Computed values

At the optB88-vdW//rev-vdW-DF2 level, the reaction Ir(CH2CHCH2)3* → Ir(CH2CHCH2)2* + CH2CHCH2* on Ir(111) precovered with 5.0 O per nm² (1.61 nm² cell) (remark: the same calculation in rev-vdW-DF2 missed its lab check on clean surfaces' barriers; DFT didn't follow the whole path; the clean surface's value is doubtful; it binds differently on the clean surface) shows an energy of the transition state less that on the clean surface, both relative to the gas of -0.10 eV.

At the r2SCAN+rVV10//rev-vdW-DF2 level, the surface reaction SiH2Cl2* → SiHCl2* + H* on CoSi (100), Co/Si-terminated, carrying 1.9 EtCp per nm² beforehand (1.56 nm² of surface per periodic cell) (remark: the same calculation in rev-vdW-DF2 missed its lab check on clean surfaces' barriers; the slab's lower magnetic state isn't used; the clean surface's value is doubtful; the clean surface's cell may differ in width) shows an energy of the transition state less that on the clean surface, both relative to the gas of -0.16 eV.

According to RPBE//rev-vdW-DF2, the reaction SiHCl3* → SiHCl2* + Cl* on Si-terminated MnP-type RhSi(011) (axes b < a < c) precovered with 7.6 Cl per nm² (1.58 nm² cell) (remark: the layer rearranges into a higher form than its reference, and a lower one may exist; the clean surface's value is doubtful; it binds differently on the clean surface) has an energy of the transition state less that on the clean surface, both relative to the gas of 3.08 eV.

According to optB88-vdW//rev-vdW-DF2, the reaction HCOOH* → HCO* + OH* on Ru(10-15) precovered with 2.4 Me-amd per nm² (1.69 nm² cell, Me-amd: N,N'-dimethylacetamidinate) (remark: the same calculation in rev-vdW-DF2 missed its lab check on clean surfaces' barriers; the clean surface's cell may differ in width) has an energy of the transition state less that on the clean surface, both relative to the gas of 0.24 eV.

According to r2SCAN+rVV10//rev-vdW-DF2, the reaction Mo((CH3)3CN)2(N(CH3)2)2* → Mo((CH3)3CN)(N(CH3)2)2* + (CH3)3CN* on Mo(321) precovered with 16.2 B per nm² (1.67 nm² cell) (remark: the same calculation in rev-vdW-DF2 missed its lab check on clean surfaces' barriers; the barrier may be far too high, as the path may not begin at the reactant's lowest pose; the surface itself rearranges; only an estimate, as no saddle converged; the clean surface's value is doubtful) has an energy of the transition state less that on the clean surface, both relative to the gas of 1.69 eV.

According to RPBE//rev-vdW-DF2, the reaction SiH2I2* → SiH2I* + I* on Si-terminated PtSi(011) (axes b < a < c) precovered with 6.3 I per nm² (1.58 nm² of surface per periodic cell) (remark: the barrier may be too high, as the path starts above the reactants' lowest state; the layer rearranges into a higher form than its reference, and a lower one may exist; it binds differently on the clean surface) has an energy of the transition state less that on the clean surface, both relative to the gas of 2.68 eV.

According to RPBE//rev-vdW-DF2, SiHCl3(ads) → SiHCl2(ads) + Cl(ads) on CoSi2(111) (Si termination, Si precoverage 16.1 nm⁻²) (1.12 nm² of surface per periodic cell) (remark: it binds differently on the clean surface) has an energy of the transition state less that on the clean surface, both relative to the gas of -0.28 eV.

At the r2SCAN+rVV10//rev-vdW-DF2 level, the reaction Rh(C2H4)2(acac)* → Rh(C2H4)2* + acac* on Rh(111) precovered with 15.9 Zn per nm² (1.57 nm² cell, acac: acetylacetonate) (remark: the same calculation in rev-vdW-DF2 missed its lab check on clean surfaces' barriers; DFT didn't follow the whole path; the slab's lower magnetic state isn't used; it binds differently on the clean surface) shows an energy of the transition state less that on the clean surface, both relative to the gas of 1.98 eV.

According to RPBE//rev-vdW-DF2, the reaction Ru(dmbd)(CO)3* → Ru(dmbd)(CO)2* + CO* on Al-terminated RuAl(100) precovered with 22.3 Ru per nm² (1.61 nm² cell, dmbd: 2,3-dimethylbutadiene) (remark: the search may have missed a lower arrangement of the layer; it binds differently on the clean surface) has an energy of the transition state less that on the clean surface, both relative to the gas of -3.77 eV.

According to RPBE//rev-vdW-DF2, the reaction Ni(dmap)2* → Ni(CH3N(CH3)CHCH(CH3)O)(dmap)* + H* on Ni/Si-terminated NiSi(111) precovered with 3.9 CH3 per nm² (1.54 nm² cell, dmap: 1-dimethylamino-2-propoxide) (remark: the layer rearranges into a higher form than its reference, and a lower one may exist; the clean surface was searched harder than the layer) has an energy of the transition state less that on the clean surface, both relative to the gas of 2.39 eV.

At the rev-vdW-DF2 level, the reaction H2* + Cl* → HCl* + H* on Si-terminated tetragonal WSi2(112) precovered with 8.0 Cl per nm² (1.24 nm² cell) (remark: this method missed its lab check on clean surfaces' barriers; the layer has a lower arrangement that the search missed; the barrier may be too high, as the path starts above the reactants' lowest state; the surface itself rearranges; may include a further rebuilding of the surface; DFT didn't follow the whole path) shows an energy of the transition state less that on the clean surface, both relative to the gas of 1.09 eV.

According to r2SCAN+rVV10//rev-vdW-DF2, Al(CH3)3* ⟶ Al(CH3)2* + CH3* on Al/Sc-terminated Al3Sc(111) with a N(CH3)2 areal density of 4.3 per nm² (1.16 nm² of surface per periodic cell) (remark: the same calculation in rev-vdW-DF2 missed its lab check on clean surfaces' barriers; the saddle has no imaginary mode on a rigid slab; the layer rearranges into a higher form than its reference, and a lower one may exist; the barrier may be too low, as DFT didn't follow the whole path; it binds differently on the clean surface) has an energy of the transition state less that on the clean surface, both relative to the gas of 1.27 eV.

According to rev-vdW-DF2, the reaction SiCl4* → SiCl3* + Cl* on Ni-terminated δ-Ni2Si(100) (axes b < a < c) precovered with 5.7 CO per nm² (1.05 nm² of surface per periodic cell) (remark: this method missed its lab check on clean surfaces' barriers; the layer rearranges into a higher form than its reference, and a lower one may exist; it binds differently on the clean surface; the clean surface's value is doubtful) has an energy of the transition state less that on the clean surface, both relative to the gas of 0.69 eV.

At the optB88-vdW//rev-vdW-DF2 level, AlH(CH3)2(a) → Al(CH3)2(a) + H(a) on Al-terminated Al3Ta(110) predosed to a coverage of 7.2 Br atoms/nm² (1.4 nm² of surface per periodic cell) (remark: the same calculation in rev-vdW-DF2 missed its lab check on clean surfaces' barriers; the layer has a lower arrangement that the search missed; the barrier may be too high, as the path starts above the reactants' lowest state; the saddle has no imaginary mode on a rigid slab; the surface itself rearranges; counts from the reactant's rearranged layer; the top may be too high, as its layer is in a higher form than the reactant's; may include a further rebuilding of the surface; it binds differently on the clean surface) shows an energy of the transition state less that on the clean surface, both relative to the gas of 1.27 eV.

At the rev-vdW-DF2 level, SiH3N(CH3)2(a) → SiH2N(CH3)2(a) + H(a) on Si-terminated TaSi2(10-12) predosed to a coverage of 17.7 Ta atoms/nm² (1.53 nm² of surface per periodic cell) (remark: this method missed its lab check on clean surfaces' barriers; the layer has a lower arrangement that the search missed; the clean surface's value is doubtful) shows an energy of the transition state less that on the clean surface, both relative to the gas of -1.86 eV.

According to rev-vdW-DF2, the reaction IrF* → Ir* + F* on Si-terminated IrSi(011) (axes b < a < c) precovered with 5.1 F per nm² (1.57 nm² of surface per periodic cell) (remark: this method missed its lab check on clean surfaces' barriers; the surface itself rearranges; the clean surface's value is doubtful) has an energy of the transition state less that on the clean surface, both relative to the gas of 0.33 eV.

At the r2SCAN+rVV10//rev-vdW-DF2 level, SiH4(a) → SiH3(a) + H(a) on Si-terminated NbSi2(10-12) predosed to a coverage of 16.9 Nb atoms/nm² (1.53 nm² of surface per periodic cell) (remark: the same calculation in rev-vdW-DF2 missed its lab check on clean surfaces' barriers; the surface itself rearranges; counts from the reactant's rearranged layer; the layer is metastable; the clean surface's value is doubtful) shows an energy of the transition state less that on the clean surface, both relative to the gas of -1.67 eV.

At the RPBE//rev-vdW-DF2 level, the reaction MoH2Cp2* → MoHCp2* + H* on Si-terminated tetragonal MoSi2(112) precovered with 4.8 CH3 per nm² (1.65 nm² cell) (remark: the surface itself rearranges; the layer rearranges into a higher form than its reference, and a lower one may exist; the clean surface was searched harder than the layer; it binds differently on the clean surface) shows an energy of the transition state less that on the clean surface, both relative to the gas of 2.44 eV.

According to r2SCAN+rVV10//rev-vdW-DF2, the reaction Al(CH3)2Cl* → Al(CH3)2* + Cl* on Al-terminated γ-TiAl(110) precovered with 6.6 I per nm² (1.37 nm² of surface per periodic cell) (remark: the same calculation in rev-vdW-DF2 missed its lab check on clean surfaces' barriers; the surface itself rearranges; the layer rearranges into a higher form than its reference, and a lower one may exist; may include a further rebuilding of the surface; the slab's lower magnetic state isn't used; it binds differently on the clean surface) has an energy of the transition state less that on the clean surface, both relative to the gas of 1.12 eV.

At the rev-vdW-DF2 level, the reaction Ti(N(CH3)2)2Cl2* → Ti(CH3NCH2)(N(CH3)2)Cl2* + H* on Al-terminated Al3Ti(110) precovered with 5.0 C2H5 per nm² (1.4 nm² of surface per periodic cell) (remark: this method missed its lab check on clean surfaces' barriers; the barrier may be too high, as the path starts above the reactants' lowest state; the program warned about an electronic state; the layer rearranges into a higher form than its reference, and a lower one may exist; it binds differently on the clean surface) shows an energy of the transition state less that on the clean surface, both relative to the gas of 2.24 eV.

At the r2SCAN+rVV10//rev-vdW-DF2 level, the reaction SiCl4* → SiCl3* + Cl* on Si-terminated C54-TiSi2(111) precovered with 3.3 (Cp) per nm² (1.82 nm² cell) (remark: the same calculation in rev-vdW-DF2 missed its lab check on clean surfaces' barriers; the clean surface's cell may differ in width) shows an energy of the transition state less that on the clean surface, both relative to the gas of 0.64 eV.

At the RPBE//rev-vdW-DF2 level, the reaction NiCp(NO)* → Ni(cyclo[CCHCHCHCH])(NO)* + H* on Al/Ni-terminated NiAl(110) precovered with 3.0 (Cp) per nm² (1.64 nm² of surface per periodic cell) (remark: the clean surface's cell may differ in width) shows an energy of the transition state less that on the clean surface, both relative to the gas of 1.20 eV.

At the RPBE//rev-vdW-DF2 level, the reaction H2* → 2 H* on Al/Co-terminated CoAl(110) precovered with 14.3 Al per nm² (0.91 nm² of surface per periodic cell) (remark: the clean surface's value is doubtful; it binds differently on the clean surface) shows an energy of the transition state less that on the clean surface, both relative to the gas of 0.55 eV.

At the rev-vdW-DF2 level, the elementary step CO2* → CO* + O* on the O-precovered (17.0 per nm²) Si-terminated Mo3Si(110) surface (1.35 nm² of surface per periodic cell) (remark: this method missed its lab check on clean surfaces' barriers; the layer has a lower arrangement that the search missed; the surface itself rearranges; counts from the reactant's rearranged layer; the top may be too high, as its layer is in a higher form than the reactant's; the search may have missed a lower arrangement of the layer; may include a further rebuilding of the surface; it binds differently on the clean surface) shows an energy of the transition state less that on the clean surface, both relative to the gas of 1.57 eV.

At the r2SCAN+rVV10//rev-vdW-DF2 level, the reaction NiCp(NO)* → Ni(Cp)* + NO* on Si-terminated NiSi2(111) precovered with 7.8 Cl per nm² (1.15 nm² cell) (remark: the same calculation in rev-vdW-DF2 missed its lab check on clean surfaces' barriers; the surface itself rearranges; the layer rearranges into a higher form than its reference, and a lower one may exist; only an estimate, as no saddle converged; it binds differently on the clean surface) shows an energy of the transition state less that on the clean surface, both relative to the gas of 1.81 eV.